Calculated properties

| crystal | system | theory | remark | E − E_wz [meV per formula unit] |
|---|---|---|---|---|
| layered hexagonal (held flat) AlN with Mg on 12.5% of the cation sites and Zr on 12.5% of the cation sites, with the dopants filling adjacent basal planes in turn | stress-free, Al36Mg6Zr6N48 cell | PBEsol | not checked against measurements | 134.1 |
| zinc blende Zn0.67Mg0.33O with Sn on 4.17% of the cation sites and compensating vacancies on 4.17% of the cation sites | stress-free, one quasi-random Zn28Mg16Sn2O48 cell | r²SCAN | not checked against measurements | 62.1 |
| rock-salt AlN co-doped with 8.33 at.% Li and 8.33 at.% V (cation basis) | stress-free, Al40Li4V4N48 SQS supercell, one configuration | PBEsol | the same calculation in r2SCAN+rVV10 missed its lab check; a structure has almost no gap, so the k-mesh may be too coarse | 25.2 |
| gallium and yttrium co-doped AlN, hexagonal BN-like polymorph with planarity enforced, 16.7% and 16.7% of cation sites respectively | stress-free, Al32Ga8Y8N48 SQS supercell, one configuration | HSE06 on r2SCAN+rVV10 geometries | not checked against measurements | 257.0 |
| layered hexagonal phase of AlN with an iron cation fraction of 4.17%, constrained to stay flat | stress-free, Al46Fe2N48 SQS supercell, one configuration | LDA | not checked against measurements | 165.4 |
| halite-structured AlN with a cation-site Mg occupancy of 18.8% and compensating nitrogen vacancies making up 6.25% of the N sublattice | stress-free, Al39Mg9N45 SQS supercell, one configuration | PBEsol | the same calculation in r2SCAN+rVV10 missed its lab check | 73.5 |
| cubic zinc-blende AlN with 16.7% of the cations substituted by In and 16.7% by La | stress-free, Al32In8La8N48 SQS supercell, one configuration | PBEsol | not checked against measurements; sensitive to the k-mesh or electronic state | 30.3 |
| zinc blende Al0.67Sc0.33N with Ti on 8.33% of the cation sites and C on 8.33% of the anion sites | stress-free, one quasi-random Al28Sc16Ti4C4N44 cell | r²SCAN | not checked against measurements | 126.8 |